Simulation summary

According to r2SCAN+D3(BJ), a sheet of ordered Sn0.5Ge0.5Se2 [P2/m, no. 10] (1 ML) has a mean distance to the nearest neighbour of 2.597 Å, a height between the outermost atoms of 3.104 Å, a lattice constant a of 3.707 Å and a lattice constant b of 6.434 Å.

At the PBE level, the (11-20) surface of PdNi [R-3m, no. 166] (6.7 Å slab) shows a mean distance to the nearest neighbour of 2.517 Å, a distance between the film's outermost nuclei of 5.423 Å and a shortest distance between two atoms of 2.403 Å.